We ran r2SCAN on Ca6CuAu3 (space group P21/m) and found that its mean atomic volume is 28.6 A^3/atom.

We ran r2SCAN on La$_{6}$MgGa (space group #139) and found that its ΔE$_{f}$ is -0.19 eV/atom.

We ran r2SCAN on Ag$_{4}$O$_{2}$N$_{2}$S (space group #33) and found that its nearest-neighbour bond length d(O–S) is 1.47 Å, its nearest-neighbour bond length d(N–S) is 1.58 Å, its nearest-neighbour bond length d(Ag–N) is 2.11 Å and its nearest-neighbour bond length d(Ag–O) is 2.15 Å.

When TiPt$_{6}$Zn$_{5}$ (space group #12) is calculated with r2SCAN, the imaginary part of the interband dielectric function at 0.5 eV is 73, the imaginary part of the interband dielectric function at 0.75 eV is 53, the imaginary part of the interband dielectric function at 1 eV is 33, the imaginary part of the interband dielectric function at 1.25 eV is 29, the imaginary part of the interband dielectric function at 1.5 eV is 25 and the imaginary part of the interband dielectric function at 2 eV is 24.